First-principles data

Compound	System	Functional	Remark	Result
a-HfO2 with an OH site density of 6.7 sites/nm²	(cyclopentadienyl)tris(dimethylamido)hafnium adsorbed on a full inhibitor layer of 1-hexyne (bound by BuCCH + OH* → C6H9* + H2O; 5.0 per nm²), less one molecule per cell,, 1.19 nm² cell	ωB97M-V//r²SCAN+rVV10	not checked against measurements; one patch of a glass that a learned potential made	E_ads of the molecule (negative = bound) -1.07 eV
bare TiN(100)	reaction MoCl5 → MoCl4* + Cl* at a full inhibitor layer of pentanenitrile (bound by BuCN → C5H8N* + ½ H2; 2.8 per nm²), less one molecule per cell,, 1.78 nm² cell, gas at 10 Pa	transition-state theory on rev-vdW-DF2//r²SCAN+rVV10	not checked against measurements; an unconfirmed saddle; its electronic state is in doubt; with estimated vibrations	Arrhenius parameter Ea for the rate constant from the adsorbed state at 400 °C 0.50 eV; log10(k/s⁻¹) from the adsorbed state at 400 °C 9.4; log kb (base 10, backward reaction, s⁻¹) at 400 °C 8.2; log10 of forward reaction events per site per second at 400 °C, disregarding the reverse reaction 4.1
clean tungsten (110) surface	pentakis(dimethylamido)tantalum adsorbed on a full inhibitor layer of butanethiol (bound by BuSH → C4H9S* + ½ H2; 6.1 per nm²), 1.48 nm² cell	r²SCAN+rVV10	not checked against measurements	E_ads of the molecule (negative = bound) -0.54 eV